DFT results

crystal & space group & system & method & work function [eV] \\
\hline
CaPd2As2 & I4/mmm & (100) surface, 8.7 Å film & DFT-PBE & 4.14 \\